Simulation summary

Task: estimate the DFT-LDA result for CSiO₄ (C222₁).
Answer: formation energy from the elements -2.08 eV per atom

Q: What does DFT (PBE) give for CsCl-type SiRu (Pm-3m)?
A: The formation energy from the elements is -0.63 eV per atom.
Experiment gives SiRu (phase not stated) a formation enthalpy of -84.5 kJ/mol (298 K).

Task: estimate the DFT (PBEsol) result for Ga₂YLuO₆ (P4/mmm) (remark: doubtful: it includes the strain energy of another functional's geometry).
Answer: formation energy from the elements -2.53 eV per atom

Q: What does DFT (PBEsol) give for WS₃ (Pm3̄m) (remark: doubtful: it includes the strain energy of another functional's geometry)?
A: The formation energy from the elements is -0.05 eV per atom.

Q: What does vdW-DF give for SnGeSi₂N₄ (I4̄)?
A: The formation energy from the elements is -0.31 eV per atom.

Q: What does DFT-LDA give for ZrGeSiS₆ (P2) (remark: doubtful: it includes the strain energy of another functional's geometry)?
A: The formation energy from the elements is -0.55 eV per atom.

Q: What does DFT (PBE) give for AuGaO2 (P3m1)?
A: The formation energy from the elements is -0.68 eV per atom.

Q: What does DFT (PBEsol) give for Ta₂O₅ (Pmm2)?
A: The formation energy from the elements is -2.87 eV per atom.
When Ta2O5 (phase not stated) is measured, the formation enthalpy is -2040 kJ/mol (298 K).

Q: What does DFT-LDA give for NbSnBi (Cc) (remark: doubtful: it includes the strain energy of another functional's geometry)?
A: The formation energy from the elements is -0.09 eV per atom.

Task: estimate the DFT-LDA result for Ga₂NP (P3m1) (remark: doubtful: it includes the strain energy of another functional's geometry).
Answer: formation energy from the elements -0.16 eV per atom

Task: estimate the PBE+D3(BJ) result for ZrS₂ (P6₃mc).
Answer: formation energy from the elements -1.66 eV per atom
Experiment gives ZrS2 (P-3m1) a formation enthalpy of -135.3 kcal/mol (298 K).

Q: What does r2SCAN meta-GGA give for CdPbSSe (P4/mmm)?
A: The formation energy from the elements is -0.61 eV per atom.

Task: estimate the PET-MAD-S 1.6+D3(BJ) (machine-learned potential) result for In2PAs (P3m1) (P3m1 order with 33% unlike pairs).
Answer: formation energy from the elements -0.36 eV per atom

Task: estimate the revPBE result for Co2NI (P-4m2) (remark: doubtful: it includes the strain energy of another functional's geometry).
Answer: formation energy from the elements 0.56 eV per atom

Task: estimate the PBE+U result for NiTl₂C₂O₆ (R3̄).
Answer: formation energy from the elements -1.57 eV per atom

Task: estimate the rev-vdW-DF2 result for ReNbSTe₃ (P3m1).
Answer: formation energy from the elements -0.22 eV per atom